Simulation summary

adsorbate-free Ru (0001) facet, surface Ru atom (bonded to 9 Ru, and to Cl and Nb of the adsorbate; 0.1 Å above the adsorbate-free surface's top heavy atom; one of 2 alike) beside intact adsorbed NbCl5, adsorbed at an areal density of 0.99/nm²; r2SCAN+rVV10; shortest bond length Ru-Ru 2.63 Å; longest bond length Ru-Ru 2.77 Å; bond length Ru-Cl (to the adsorbate) 2.42 Å; bond length Ru-Nb (to the adsorbate) 2.94 Å
amorphous Si₃N₄ with surface densities of 4.3 NH₂ and 4.3 NH per nm², reaction [C2H3O2]* + Hf(MeCp)2Me2 → Me* + [C2H3O2]Hf(MeCp)2Me (Hf(MeCp)2Me2 = dimethylbis(methylcyclopentadienyl)hafnium) at a full inhibitor layer of acetic acid (bound by AcOH + NH2* → C2H3O2* + NH3; 4.3 per nm²), cell footprint 1.16 nm², gas pressure set to 10 Pa; transition-state theory on HSE06-D3(BJ)//r2SCAN+rVV10 (remark: not checked against measurements; an unconfirmed saddle; its edge-sharing tetrahedra may be unusually reactive; one patch of a glass that a learned potential made; the slab has a lower form; with estimated vibrations); log10 of the net rate per site in s⁻¹, ignoring competing reactions (150 °C) -23.4; log10 of the net rate per site in s⁻¹, ignoring competing reactions (250 °C) -19.5; log10 of the net rate per site in s⁻¹, ignoring competing reactions (350 °C) -16.9
one adsorbed Si atom on an Ta(110) substrate; r2SCAN+rVV10 (remark: this method missed its lab check on barriers); hopping diffusion barrier in the easiest direction 0.797 eV
the gas-phase dissociative ionization e⁻ + ZrCl(NH2)2 → ZrCl(NH2)⁺ + NH2 + 2 e⁻; PBE0-D3(BJ)//ωB97X-D3(BJ) (remark: not checked against measurements); thermochemical threshold energy at 0 K 11.00 eV
Ga–N bond-breaking reaction of the GaN model cluster Ga(OH)₂(H₂O)-NHGa(OH)₂(H₂O) with AcOH in water, 3 extra explicit H2O, [etchant] = 1 M, incoming ligand coordinates to the metal first; PBE0-D3(BJ)/SMD//B3LYP-D4 (remark: this method missed its lab check; the metal has fewer neighbors than in many solids, so may react far more easily than its film; the metal may hold too few waters; ωB97M-V's barriers on metals are below measured ones; forms with a further bridge, which can be much lower, were left out); Gibbs energy barrier at 25 °C (largest rise from the reactants or any minimum reached first) 43.8 kJ/mol; log10 of the Eyring rate per bond in s⁻¹ (25 °C, 1 mol/L of etchant) 5.1
α-cristobalite SiO₂(101) slab bearing 4.9 single silanols (≡Si-OH) per square nanometer of surface, band of the Si-O stretch of OH bonded to Hf and Si (mixed with the motion of the slab's own bonds; one mode per cell) at the reacting site after the step O-H* + Hf(OMe)4 → O-Hf(OMe)3* + MeOH, cell area 1.6 nm²; PBEsol (remark: such values missed their lab check in r2SCAN+rVV10; the product may have lower forms); harmonic wavenumber 837 cm-1
the reaction SiH4* → SiH3* + H* on Ni/Si-terminated NiSi(111) precovered with 1.9 acac per nm², 1.54 nm² cell, acac: acetylacetonate; RPBE//rev-vdW-DF2 (remark: the reactant is unbound in this method, so this means little); activation barrier from the adsorbed reactant 0.37 eV
initially bare wurtzite ZnO(10-10) with 0.7 O/nm² each replaced by 2 F, reaction O(surface) + 2 HF(g) → 2 F(surface) + H2O(g), 1.34 nm² surface cell; rev-vdW-DF2//r2SCAN+rVV10 (remark: not checked against measurements); mean reaction energy (from zero up to this coverage) -1.46 eV
wet-etch step in which aqueous OH⁻ cleaves the SiC or SiCO model cluster Si(OH)₃-CH₂SiH₃ at the Si-C bond, no further explicit waters, etchant at 1 mol/L, associative path; r2SCAN-D4/SMD//B3LYP-D4 (remark: this method missed its lab check; the change with temperature is unreliable; with so few waters the separated reactants lie too high, so the etchant seems too reactive); log10 of the Eyring rate per bond in s⁻¹ (80 °C, 1 mol/L of etchant) 0.7
gaseous CoF(CO)3⁺, cation of: tricarbonylfluorocobalt; ωB97M-V//ωB97X-D3(BJ) (remark: a ground state's spin is unsure); ground-state spin multiplicity 4
Zr-doped wurtzite AlN with Zr on 18.8% of cation sites and charge-compensating vacancies on 6.25% of cation sites, 0 GPa, Al₃₆Zr₉N₄₈ quasirandom supercell, single configuration; LDA; static permittivity perpendicular to c (at fixed strain) 10.01; static permittivity along c (at fixed strain) 16.54
intact O₂ molecule in the interstitial space of amorphous In–Ga–Zn oxide (In/Ga/Zn = 3/1/2), void-adjacent site where it sits as triplet O₂ in charge state 0, neither O bonded to a metal; HSE06 (relaxed in HSE06) (remark: a learned potential made the glass; not checked against measurements, and a related check on crystals missed; one site in one model); transition level below conduction band (0/-1) -0.05 eV